Calculated properties

| Formula | Symmetry | System | Method | Remark | net μ_spin per cell [Bohr magnetons] | Maximum local spin moment [Bohr magnetons] |
|---|---|---|---|---|---|---|
| Ba3 Ni1 O4 | #167 | La incorporated on the Ba sublattice (LaBa), on 1 of 12 sublattice sites | TM | doubtful | 1 | 1.335 |